Computed values

Ta4N5 (I4/m), Mn migration by the interstitial mechanism by r2SCAN meta-GGA => Bader charge of Mn (in the lowest state) 1.26 e, magnetic moment of Mn (in the lowest state) 3.91 μB, relaxation volume (in the lowest state) 5.6 Å³, shortest Mn-N distance (in the lowest state) 2.19 Å
AlRu (Pm3̄m, #221), N–vacancy defect pair (Nᵢ–v(Ru)) by LAK + defect scattering theory (remark: not checked against measurements) => residual resistivity in the dilute limit 10.1 μΩ cm per at.%
rutile O₂Sn (P4₂/mnm, #136), S interstitial migration, path: the lowest for long-range travel along one line, charge +2 by r2SCAN meta-GGA (remark: not checked against measurements) => migration barrier 1.36 eV
Tb-doped m-Hf₀.₅Zr₀.₅O₂ (P21/c), 18.8 cat% Tb, with 4.69% compensating O vacancies, relaxed lattice parameters and positions (zero stress), one Hf₁₃Zr₁₃Tb₆O₆₁ SQS, no configurational averaging by r²SCAN+rVV10 => monoclinic angle 98.4 degrees, volume per cation site 35.79 Å³
NO* dissociation to N* and O* on the Si/Ti-terminated Ti₅Si₃(0001) surface by harmonic transition-state theory on RPBE//rev-vdW-DF2 (remark: the program warned about an electronic state) => log10 of the forward rate constant in s⁻¹ (200 °C) 12.5, log10 of the forward rate constant in s⁻¹ (300 °C) 12.6, log10 of the forward rate constant in s⁻¹ (400 °C) 12.7
the aqueous cleavage of the V-O bond of VO(OH)2-OVO(OH)2 (a cluster model of V2O5) by OH⁻, 3 further explicit waters, etchant at 1 mol/L, hydrolysis by ωB97M-V/SMD//B3LYP-D4 (remark: this method missed its lab check; includes the metal's uptake of water; the metal may hold too few waters; forms with a further bridge, which can be much lower, were left out) => Gibbs energy of the product complex relative to the separated reactants (25 °C) -43.5 kJ/mol
near-interface O vacancy complexed with 2 H atoms at o-Hf₀.₅Zr₀.₅O₂(100)/a-SiO₂, at a depth of 3.0 Å in orthorhombic Hf₀.₅Zr₀.₅O₂, measured from interface 1 by HSE06 hybrid DFT (remark: one site in one model; the passivant doesn't stay bonded at the defect; its depth differs with its charge) => net spin moment (charge state +4) 0.00 μB
gas-phase reaction Si(CH3)3(NHSi(CH3)3) + Si(NH2)(OSiH3)3 → Si(CH3)3(NH2) + Si(CH3)3(NHSi(OSiH3)3), second reactant: a molecular model of an amino group on oxide; surface modeled: silicon oxynitride by ωB97X-D3(BJ) => activation entropy at 298 K and 1 bar (from separated reactants, singlet path) -295.1 J/(mol K), zero-point contribution to the activation enthalpy (from separated reactants, singlet path) 22.1 kJ/mol